Compound; Space group; Functional; ħω_p [eV]; Fermi-surface rms average of vF [×10⁵ m/s]; ρ0λ product [×10⁻¹⁶ Ω m²]; Smallest principal plasma frequency [eV]; ωp,max [eV]; ρλ product along the best axis [×10⁻¹⁶ Ω m²]
CrFe3Rh6; P21/m; r2SCAN; 2.58; 2.14; 18.1; 2.17; 2.82; 15.6